Calculated properties

CH3CH2CH3* on the Ni-terminated δ-Ni2Si(100) surface (axes b < a < c) by rev-vdW-DF2 => C-C bond length within the adsorbate 1.52 Å
β-Si3N4(0001) with 6.0 NH2/nm² and 6.0 NH/nm², band of the antisymmetric deformation of CH3 bonded to N (4 modes per cell) at the reacting site after the step N-H* + SiMe2(NMe2)2 → N-SiMe2(NMe2)* + HNMe2, in-plane cell area of 1.5 nm² by rev-vdW-DF2 (remark: such values missed their lab check in r2SCAN+rVV10; the product may have lower forms) => harmonic wavenumber (intensity-weighted mean) 1442 cm-1
gaseous AsH2(SiH3), name: (silyl)arsine by CCSD(T)//ωB97X-D3(BJ) (remark: not checked against measurements) => vertical ionization energy 9.76 eV, adiabatic ionization energy 8.89 eV
interstitial C at the θ-CuAl2 (112)[1-10] symmetric tilt grain boundary, solute coverage of 1.21 nm⁻² by r2SCAN + Landauer transport (remark: this method missed its lab check on pure metals' clean boundaries; may include another fault beside the boundary; a lower structure may exist; may not be converged) => specific resistance added to the clean boundary's 0.206 fΩ m², specific resistance 0.794 fΩ m², mean electron reflection probability 44.1 %, Landauer conductance per area 0.5557 ×10¹⁵ S/m²
gas-phase adduct of RhCl(CO)2 with CH3OH preceding protonolysis to Rh(CH3O)(CO)2 and HCl, calculated as a singlet by PW6B95-D3(BJ)//ωB97X-D3(BJ) (remark: not checked against measurements) => enthalpy at 298 K relative to the separated reactants -110.7 kJ/mol
Hf-substituted perovskite SrTiO3 (1 Hf on Ti sites per 4 formula units), P1 film in (001) orientation, strained +2% along both in-plane directions, a ≤ b in the pseudocubic basis by DFT (PBEsol) (remark: the same calculation in PBEsol on the r2SCAN+rVV10 structure missed its lab check; for one orientation of the dopants) => optical permittivity along a 5.29, optical permittivity along b 5.28, optical permittivity along c 5.49
amorphous Si2N2O with 1.7 NH2, 3.4 OH and 3.4 NH per nm², etch step (*NH)2(*O)Si(OH) + HF(g) → (*NH)(*O)SiF(OH) + *NH2 (HF breaking the Si-N back bond, with a neighbouring group of the surface as the proton's relay), at the Si that starts bonded to O at 1.62, O at 1.66, N at 1.70 and N at 1.73 Å, whose 1.70 Å bond breaks, 1.18 nm² cell by transition-state theory on r2SCAN+rVV10 (remark: this method missed its lab check on barriers; a higher saddle may lie on the way; its edge-sharing tetrahedra may be unusually reactive; one patch of a glass that a learned potential made; one site of one small amorphous model; the surface is metastable, as it has a lower form) => log10 of the rate of crossing the barrier in s⁻¹ (from the gas at 1 Torr, per free site, 250 °C) -3.4, log10 of the rate of crossing the barrier in s⁻¹ (from the gas at 1 Torr, per free site, 600 °C) -1.1, log10 of the rate constant of crossing the barrier in s⁻¹ (from the adsorbed state, 25 °C) -11.8, log10 of the rate constant of crossing the barrier in s⁻¹ (from the adsorbed state, 250 °C) -1.4, log10 of the rate constant of crossing the barrier in s⁻¹ (from the adsorbed state, 600 °C) 4.1
a-SiO2 with a surface Si-CH3 concentration of 4.1 × 10¹⁴ cm⁻², etch step (*O)3Si(CH3) + HF(g) → (*O)2SiF(CH3) + *OH (HF breaking the Si-O back bond), Si center with bond distances of 1.61, 1.64 and 1.66 Å to O and 1.84 Å to C before reaction, 1.66 Å bond cleaved, 1.45 nm² simulation cell by HSE06-D3(BJ)//r2SCAN+rVV10 (remark: may include the release of crowding strain; one patch of a glass that a learned potential made; one site of one small amorphous model) => calculated gap of the thin slab with its surface states (with the products adsorbed) 6.91 eV
α-titanium, boron hopping between interstitial positions, path: the lowest for long-range travel within one plane by DFT (PBEsol) (remark: this method missed its lab check) => migration volume (positive if pressure raises the barrier) -1.9 Å³, slope of the migration barrier with tensile biaxial strain in the (001) plane -5 meV/%, slope of the migration barrier with tensile strain under uniaxial stress along [100] (minimum over orientations) -55 meV/%, slope of the migration barrier with tensile strain under uniaxial stress along [100] (maximum over orientations) 26 meV/%
reaction NH* → H* + N* on Si-terminated TiSi(210) (axes b < c < a) by r2SCAN+rVV10//rev-vdW-DF2 (remark: not checked against measurements) => reaction energy (each species adsorbed separately) 0.36 eV
rutile SnO2 (P42/mnm), Al on Sn's site next to F on O's site, in its lowest form at each charge by DFT (r2SCAN) (remark: not checked against measurements) => lowest principal value of the elastic dipole (positive if it expands the crystal) (charge 0) -15.8 eV, middle principal value of the elastic dipole (positive if it expands the crystal) (charge 0) -12.9 eV, highest principal value of the elastic dipole (positive if it expands the crystal) (charge 0) -0.6 eV
gas-phase dissociation HfCl4(NCMe) → HfCl3(NCMe) + Cl, NCMe: acetonitrile by B2GP-PLYP-D3(BJ)//ωB97X-D3(BJ) (remark: not checked against measurements) => bond dissociation energy at 0 K 4.78 eV
dimerized Si(100) (2×1) with a monolayer of Cl, one on each dimer atom, O atom (in O4Ru; bonded to Ru, and to 2 Si of the surface; O-Ru 2.17 Å, O-surface Si 1.67 to 1.68 Å; one of 2 alike) of reacted RuO4 (split into Ru (on Si) and 4 × O (on Si)), areal coverage of 0.85 per square nanometer by HSE06 ΔSCF on r2SCAN+rVV10 geometries (remark: its lab check passed, but had no case like this; other products may be lower) => core-level O 1s binding energy (from the vacuum level of the adsorbate-free surface, calibrated to one measured line) 537.78 eV
Si0.5Ge0.5(100)-2×1 capped with one F per dimer atom, etch step (*Ge)2(*SiF)GeF → the surface without it + GeF2(g) (GeF2 leaving, with its neighbour's F), surface area of 1.22 nm² per cell by HSE06-D3(BJ)//r2SCAN+rVV10 (remark: r2SCAN+rVV10 missed its lab check on barriers; for the first to leave a perfect terrace; one random arrangement of the alloy) => activation barrier 4.15 eV, reverse barrier (from an intermediate) 0.84 eV, overall barrier (largest rise from any state to a later one, desorption included) 4.62 eV
CH2CH* + O* → C2H2* + OH* on Ir(111) by rev-vdW-DF2 (remark: this method missed its lab check) => activation barrier from the separately adsorbed reactants 1.28 eV
single Mo adatom on Ta(110) with Mg in a quarter of its top layer by transition-state theory on RPBE with r2SCAN+rVV10's prefactor (remark: not checked against measurements; the adatom is metastable, as it's lower once it enters or rearranges the surface; the added element's arrangement is assumed; the prefactor is assumed, and may be tenfold off) => rate per path of exchange with a surface atom (25 °C) 0.98 s⁻¹, rate per path of exchange with a surface atom (100 °C) 390 s⁻¹, rate per path of exchange with a surface atom (250 °C) 360000 s⁻¹, rate per path of exchange with a surface atom (400 °C) 1.6e+07 s⁻¹